DFT results

formula & symmetry & functional & calculated band gap [eV] \\
\hline
ScNb2Si2 & #127 & DFT (PBEsol) & 0.00 \\